Computed values

hybrid DFT (HSE06) predicts that interstitial F (F_{i}) in monoclinic hafnia (charge state -1) has a shortest F–Hf interatomic distance of 2.12 Å, a k_stretch(F–Hf) for the nearest Hf of 5.4 eV/Å², a F–Hf distance to the 2nd nearest Hf atom of 2.21 Å, a radial F–Hf force constant k_r (2nd closest neighbouring Hf atom) of 2.2 eV/Å², a shortest F–O interatomic distance of 2.24 Å and a k_stretch(F–O) for the nearest O of 7.7 eV/Å².